First-principles data

compound; symmetry; system; method; remark; ω_max(Γ) [cm-1]
gamma-TiCu; P4/nmm; -1.5% biaxial strain in the (110) plane; EAM (force field); without LO-TO splitting; 277
eta-AuSn4; Ccce; +0.8% uniaxial strain along [100]; PET-OMAD-S (machine-learned potential); without LO-TO splitting; 138
tetragonal InTlBi₂; I4̄2d, No. 122; -; DFT-PBEsol; without LO-TO splitting; 138
CdHgZn2Se4; Cm; -2% uniaxial strain along [100]; DFT-r2SCAN; without LO-TO splitting; 208